Calculated properties

Crystal, Symmetry, Case, Theory, Remark, Number density of defects degrading the 300 K lattice thermal conductivity by 10% [per cm³], Number density of defects degrading the 300 K lattice thermal conductivity by 50% [per cm³]
4H-SiC, -, "Ir at the Si position, 4H, hexagonal silicon site, +1 charge state, electron-phonon scattering neglected, isotropic average", HSE06 (partly with r2SCAN force constants) + T-matrix and Boltzmann transport, "the same calculation in r2SCAN missed its lab check on dopants that give free carriers; the defect's scattering is probably a little low; from a small supercell, whose images affect the defect strongly", 1.1e+18, 3e+19
ZnInGaO4, R3m, "B on Ga's site, ordered model, charge +2, B relaxed off the site, no free-carrier scattering, averaged over directions", HSE06 (partly with r2SCAN force constants) + T-matrix and Boltzmann transport, "the same calculation in r2SCAN missed its lab check on dopants that give free carriers; the defect's scattering is probably a little low; the real, disordered material conducts heat much less well", 1.3e+19, 2.1e+20
C, Fd-3m, "Ni on C's site, charge -1, 3 unpaired electrons, no free-carrier scattering", HSE06 (partly with r2SCAN force constants) + T-matrix and Boltzmann transport, "the same calculation in r2SCAN missed its lab check on dopants that give free carriers; leaves out scattering by the defect's spin or reorientation; from a small supercell, whose images affect the defect strongly", 1.4e+18, 2.3e+19